Simulation summary

Fe5Ir (space group Cmmm, #65), (100) surface, 8.1 Å film
functional: DFT (r2SCAN)
calculated E_g: 0.00 eV